DFT results

the reaction 5 Ti(CH3CH(CH3)O)4(g) + 3/2 Si3H8(g) → Ti5Si3(s) + 20 CH3C(CH3)O(g) + 13 H2(g) + 3/2 SiH4(g) | ωB97M(2) with measured sublimation enthalpies and rev-vdW-DF2's formation energy of the solid (remark: the same calculation in ωB97M-V missed its lab check) | enthalpy change of the reaction at 298 K: 24.92 eV
interstitial Co inside the layer in free-standing monolayer InSe | HSE | favored charge state with the Fermi energy at the gap centre: 1 e | most positive thermodynamically stable charge: 1 e | minimum stable charge state: 0.00 e
the reaction MoI* + H* → Mo* + HI* on Mo(111) | non-spin-polarized r²SCAN+rVV10//rev-vdW-DF2 (remark: the same calculation in rev-vdW-DF2 missed its lab check; these minima needn't be the lowest) | activation barrier of the forward step, referenced to the local minimum just before the saddle point: 2.732 eV | reverse E_a from the product-side minimum next to the TS: 0.020 eV
rutile SnO2 (P42/mnm), In on Sn's site next to N on O's site, charge +3, spin 1/2, about C1 symmetry, nucleus: Sn with 6 O at 2.01 to 2.16 Å, 3.18 Å from the atom with the most spin | DD-PBE0 on HSE06 geometries (remark: the isotropic part lacks core polarization) | Fermi contact term of the ¹¹⁹Sn hyperfine interaction: 22.1 MHz | ¹¹⁹Sn dipolar hyperfine coupling T (A∥ = a_iso + 2T): -1.31 MHz
Sr/Zr co-substituted wurtzite GaN with cation-site fractions of 8.33% Sr and 8.33% Zr, zero stress, single Ga40Sr4Zr4N48 SQS, monodomain state | HSE (remark: not checked against measurements) | piezoelectric stress constant e33: 0.90 C m⁻² | piezoelectric stress constant e31: -0.40 C m⁻² | piezoelectric stress constant e15: -0.31 C m⁻² | e31,f piezoelectric coefficient of a substrate-clamped film: -0.72 C m⁻²
the reaction SiBr3CH3* → SiBr2CH3* + Br* on Si-terminated Mo5Si3(110) | RPBE//rev-vdW-DF2 (remark: DFT didn't follow the whole path) | transition-state level on the energy profile, with the gas-phase reactant as zero: 1.11 eV
O vacancy with added 2 F near the interface of SiO2 on Si(001) (model 3), 0.3 Å from interface 1 on the Si side | HSE (remark: one site in one model; shallow levels aren't counted; includes a wider rearrangement of the stack) | charge state of lowest formation energy over the whole Si band gap: 0.00 e
θ-TaN(0001) terminated by a full layer of NH at the sites of the next N layer, reaction N-TaCl4* + H → N-TaCl3* + HCl (ligand's removal by a hydrogen atom; following N-H* + TaCl5 → N-TaCl4* + HCl; the grafted Ta is bonded to one N of the surface), slab model with a 0.89 nm² lateral cell | r²SCAN+rVV10 (remark: not checked against measurements; its electronic state is in doubt; other bonds change too) | E(separated products) − E(separated reactants): -2.52 eV
migration of B atoms through the bulk copper lattice | RPBE (remark: the same calculation in r2SCAN missed its lab check) | energy penalty for substitutional occupancy by B relative to its most stable state there: 0.42 eV | excess energy of B on an interstitial site over the most favorable B configuration there: 0.00 eV
hydroxylated anatase TiO2(001), with 4.7 terminal OH per nm², Al atom (in C4H10AlO; bonded to O and C, and to 2 O of the surface) of the adsorbed product of the step O-H* + AlMe2(OiPr) → O-AlMe(OiPr)* + CH4, coverage 0.78 per nm² | r²SCAN ΔSCF on r²SCAN+rVV10 geometries (remark: not checked against measurements; the real surface's full reconstruction is left out; the product may have lower forms) | Al 2p3/2 core-electron binding energy shift (ΔCEBE) from Al attached to O and 2 C in gaseous (CH3)2AlOCH(CH3)2: -0.69 eV | initial-state part of the Al 2p3/2 shift (relative to Al bonded to O and 2 C in gaseous AlMe2(OiPr)): 0.59 eV | screening contribution to the Al 2p3/2 CLS vs. Al bonded to O and 2 C in gas-phase Me2AlOiPr: -1.28 eV
amorphous HfO2 with 6.7 OH per nm², band of the bend of OH bonded to two Hf (the 3rd highest in wavenumber of 6 such; 3 modes per cell), 1.2 nm² cell | r²SCAN+rVV10 (remark: such values missed their lab check in r2SCAN+rVV10; one small patch, and a learned potential made the glass) | harmonic vibrational frequency of the band's lowest mode: 783 cm^-1 | maximum harmonic wavenumber among the band's modes: 825 cm^-1 | harmonic wavenumber for polarization perpendicular to the surface: 796 cm^-1 | ν̃_harm for in-plane polarised light: 801 cm^-1
atomic I adsorbed on Si-terminated tetragonal MoSi2(112) precovered with 3.6 (Cp) per nm², slab area 1.65 × 10⁻¹⁴ cm² per cell | rev-vdW-DF2 (remark: the search may have missed a lower arrangement of the layer) | d_min(I–Si), adsorbate I to surface Si: 2.58 angstrom
BN (F-43m), Si on B's site next to a vacancy of N, in its lowest form at each charge | HSE (remark: not checked against measurements) | relaxation volume ΔV_rel of the +1 charge state, Fermi energy at the valence band edge: 3.7 Å³ | Ω_rel for q = +1 with E_F at the conduction-band minimum: 4.2 Å³ | min. slope of formation energy vs. (001) biaxial tensile strain across orientational variants of the defect, q = +1, E_F = VBM: -207 meV/% | largest (most positive) strain derivative of the formation energy among defect orientations, (001) biaxial tension, charge state +1, Fermi level at the valence band maximum: -115 meV/% | minimum ∂E_form/∂ε over orientations, uniaxial tension along [110] with lateral relaxation, charge state +1, Fermi level at E_v: -183 meV/% | max ∂E_form/∂ε for [110] uniaxial stress, tension positive, maximum taken over orientations, charge state q = +1, ε_F = VBM: 18 meV/%
Pt2Si (I4/mmm, #139), free-standing 1.29 nm thick (001) film, 9 atomic layers, Si-terminated on both sides, T = 300 K, transport along [110] | PBEsol on rescaled r²SCAN geometries (remark: not checked against measurements) | ballistic electrical conductance per unit transverse length: 7.32 G₀/nm | ballistic Landauer conductance per cross-sectional area G/A: 0.441 ×10¹⁵ S/m² | ballistic conductance per unit area relative to bulk: 0.814 | ratio of electrical conductivity to that of the bulk for a common constant relaxation time: 0.511
amorphous In-Zn oxide (In:Zn = 5:1), In atom (bonded to 5 O at 2.08 to 2.19 Å), defect-free, quenched sample 5 | HSE06 on r²SCAN geometries (remark: such values missed their lab check, which had only other elements; a learned potential made the glass) | ¹¹⁵In NQCC (C_Q): 183 MHz
a-InGaZnO (In:Ga:Zn = 3:1:2), O atom (bonded to 2 In and 1 Zn; to 3 In and 1 Zn without the defect; 2.45 Å from the defect) at an O vacancy (charge +2; the missing O was bonded to 3 In; nearest metals In at 2.5 Å, In at 2.6 Å, In at 3.0 Å, Zn at 3.2 Å and Zn at 3.4 Å) | HSE06 on r²SCAN geometries (remark: such values missed their lab check; a learned potential made the glass) | C_Q(¹⁷O): 5.70 MHz
reaction HfH(cyclo[CCHCHCHCH])* → HfH* + cyclo[CCHCHCHCH]* on Hf/N-terminated HfN(100) | harmonic transition-state theory on RPBE//rev-vdW-DF2 (remark: DFT didn't follow the whole path) | log10(k_1/s⁻¹), forward step, T = 200 °C: -14.8 | log10(k_1/s⁻¹), forward step, T = 300 °C: -10.0 | log10(k_1/s⁻¹), forward step, T = 400 °C: -6.6 | log10 k_b (s⁻¹ per site, unit coverages) at 300 °C: 7.4
AlN, nearest-neighbor Hf_{Al}–Zr_{Al} pair, charge +1, spin 1/2, about C1 symmetry, nucleus: Al with 4 N at 1.86 to 1.90 Å, 3.15 Å from the atom with the most spin | DD-PBE0 on HSE06 geometries | ²⁷Al nuclear quadrupole coupling constant (NQCC): -4.00 MHz | integrated spin magnetization in the atom's Voronoi volume: 0.004 electrons
the reaction SiH3CH3* → SiH2CH3* + H* on Si-terminated PtSi(011) (axes b < a < c) precovered with 15.8 Si per nm², 1.58 nm² cell | harmonic transition-state theory on rev-vdW-DF2 (remark: this method missed its lab check on clean surfaces' barriers; the surface itself rearranges; the search may have missed a lower arrangement of the layer) | log10(k_1/s⁻¹), forward step, T = 200 °C: 4.6 | log10(k_1/s⁻¹), forward step, T = 300 °C: 5.8 | log10(k_1/s⁻¹), forward step, T = 400 °C: 6.7 | log10 γ at 300 °C, γ = reaction probability per gas-surface collision: -6.2
GaN, nearest-neighbor Li_{Ga}–Si_{Ga} pair, charge 0, Cs symmetry, local vibrational mode: the 5th highest of 11, mostly of atoms other than the defect's Si and Li, in a phonon gap | r²SCAN | mode kinetic energy fraction on N at 1.73 Å from the defect's Si: 0.42 | highest single-atom kinetic energy fraction of the mode among 3 N neighbors at 1.79 Å from the defect Si atom: 0.17 | proportion of the vibrational mode's kinetic energy carried by an N neighbour 1.97 Å away from the Li of the defect (greater share of 2 such neighbours): 0.08 | mode kinetic energy fraction on N at 1.97 Å from the defect Li atom (lower value of 2 such neighbors): 0.07 | fraction of the mode's kinetic energy localized on the defect's Li atom: 0.05 | proportion of the vibrational mode's kinetic energy carried by an N neighbour 1.79 Å away from the Si of the defect (2nd greatest share of 3 such neighbours): 0.03
W, vacancy-mediated vanadium diffusion on the tungsten sublattice, path: the lowest for long-range travel | RPBE (remark: a rival form or path lies close; the same calculation in PBEsol missed its lab check) | ΔV_m (> 0 if the migration barrier rises under compression): 0.7 Å³ | lowest slope of migration energy vs. tensile biaxial strain in the (110) plane among hop orientations: -73 meV/% | rate of change of the diffusion barrier with equibiaxial tensile strain in the (110) plane, highest value over orientations: 44 meV/% | lowest (signed) strain coefficient of the migration energy among orientations, under uniaxial tension along [100]: -7 meV/% | max. dE_m/dε over orientations (uniaxial stress ∥ [100], tensile ε > 0): -3 meV/%
dissociation of adsorbed SiH2Cl2 into adsorbed SiH2Cl and Cl on the Si-terminated C54-TiSi2(111) surface precovered with 4.4 CH3CH(CH3)O/nm², slab area 1.36 × 10⁻¹⁴ cm² per cell | rev-vdW-DF2 (remark: this method missed its lab check on clean surfaces' barriers; the layer has a lower arrangement that the search missed; the surface itself rearranges; counts from the reactant's rearranged layer; the top may be too high, as its layer is in a higher form than the reactant's; the search may have missed a lower arrangement of the layer; getting through the layer probably has a higher barrier) | transition-state level on the energy profile, with the gas-phase reactant as zero: 0.99 eV
ordered Hf0.5Zr0.5O2 (Pc, #7), nearest-neighbor Ti_{Hf}–Y_{Hf} pair, polar orthorhombic phase, Hf and Zr in alternate (001) planes, charge -1, atom: Y with 7 O at 2.15 to 2.36 Å, part of the defect | HSE06 ΔSCF on r²SCAN geometries (remark: such values missed their lab check, which had only other elements) | Y 3d binding energy minus that of yttrium substituting for hafnium in charge state -1: 0.13 eV
zinc-blende InP (F-43m), P on In's site next to a vacancy of In, charge -1, Cs symmetry, local vibrational mode: the 8th highest of 10 found about its light atoms, mostly of atoms other than the defect's P, in a phonon gap | r²SCAN (remark: further local modes may be missing) | fractional contribution to the mode's kinetic energy from one P neighbor 2.29 Å from the defect P (top contributor of 2 such neighbors): 0.31 | kinetic energy distribution (KED) fraction of the mode for P at 2.29 Å from the defect P (lower-share atom of 2): 0.30 | squared amplitude of the mode's normalized mass-weighted eigenvector on one P atom 2.28 Å from the defect's P: 0.08 | kinetic energy distribution (KED) fraction for one phosphorus atom in the vicinity of the defect: 0.07